We ran transition-state theory on r2SCAN+rVV10 on the reaction Cl* + Hf(NEtMe)4 → NEtMe* + HfCl(NEtMe)3 (Hf(NEtMe)4 = tetrakis(ethylmethylamido)hafnium) on (-111) facet of monoclinic HfO2 bearing 2.3 terminal and 6.9 bridging chlorine atoms per square nanometer (cell footprint 1.31 nm², gas pressure set to 10 Pa) (remark: this method missed its lab check on sticking probabilities; includes the strain of a crowded layer) and found that its Arrhenius parameter Ea for the rate constant from the adsorbed state at 250 °C is 1.66 eV, its log10(ν / s⁻¹) of the reaction out of the adsorbed state at 250 °C is 9.6, its common logarithm of the forward reaction rate coefficient (per second, from the adsorbed state) at 250 °C is -6.5, its decadic logarithm of the reverse reaction rate constant, k in s⁻¹, at 250 °C is -4.6 and its log10 of the reactive sticking coefficient at 250 °C is -18.8. We ran transition-state theory on optB88-vdW//r2SCAN+rVV10 on the reaction Mo(NMe2)4 → C8H23MoN4* + H* (by C-H scission; Mo(NMe2)4 = tetrakis(dimethylamido)molybdenum) at a full inhibitor layer of aniline (bound by aniline → C6H6N* + ½ H2; 2.7 per nm²), less one molecule per cell, on bare W(110) (1.48 nm² cell, gas at 10 Pa) (remark: not checked against measurements; an unconfirmed saddle; its electronic state is in doubt; with estimated vibrations) and found that its Arrhenius parameter Ea for the rate constant from the adsorbed state at 250 °C is 0.61 eV and its common logarithm of the forward reaction rate coefficient (per second, from the adsorbed state) at 250 °C is 2.7.